Calculated properties

Task: estimate the r²SCAN+rVV10 result for CsKTcI6 in P312, no. 149.
Answer: nearest neighbours (Tc–I) 2.74 Å, nearest neighbours (K–I) 3.46 Å and nearest neighbours (Cs–I) 3.76 Å

Q: What does r2SCAN give for SrCu2Sb2 in P4/nmm, no. 129?
A: The nearest neighbours (Cu–Sb) is 2.57 Å and the nearest neighbours (Sr–Sb) is 3.42 Å.

Q: What does r2SCAN give for RbH3Cl4 in R-3c?
A: The nearest neighbours (H–Cl) is 1.34 Å and the nearest neighbours (Rb–Cl) is 3.34 Å.

Task: estimate the r2SCAN result for ScTiPd4 in Cmcm.
Answer: nearest neighbours (Ti–Pd) 2.61 Å, nearest neighbours (Sc–Pd) 2.72 Å and nearest neighbours (Pd–Pd) 2.73 Å